Calculated properties

Calculations on the monoclinic Sr$_{3}$CuZn$_{3}$ (20$\bar{1}$) surface in No. 12 with RPBE yield a DFT (RPBE) adsorption energy for C* of 3.00 eV.
Calculations on tetragonal CaPd$_{4}$P$_{3}$ in No. 123 with DFT (r2SCAN) yield a density ρ of 7.19 g/cm³, an energy above the convex hull of competing phases of 39 meV atom⁻¹, a cohesive energy per atom of 4.32 eV/atom and a D(E$_{F}$) of 0.50 per eV per atom.
Calculations on orthorhombic K$_{2}$ZnS$_{2}$ in No. 72 with DFT (r2SCAN) yield a volume of 26.2 Å^3/atom.
With DFT (r2SCAN), we obtain for trigonal Ti$_{6}$Al$_{2}$C in No. 164 a computed band gap of 0.00 eV.
Calculations on Ga31O45(BO3) in P1 with r2SCANh yield a computed energy gap including spin-orbit interaction of 3.93 eV, a density ρ of 6.57 g/cm³ and an energy above the convex hull of competing phases of 102 meV atom⁻¹.
With the study of a defect (r2SCAN, against HSE06's band edges), we obtain for Cd at the Al position in cubic ordered Ga$_{0.25}$Al$_{0.75}$P in No. 215 a defect formation energy at mid-gap under the most favorable growth conditions of 0.63 eV.
With DFT (r2SCAN), we obtain for tetragonal Sr$_{3}$Fe$_{2}$O$_{4}$Cl$_{2}$ in No. 139 a net spin moment of 0.00 μB per atom.
With DFT (r2SCAN), we obtain for tetragonal ordered Mg$_{0.5}$Hg$_{0.5}$Se in No. 122 a net spin moment of 0.00 μB per atom.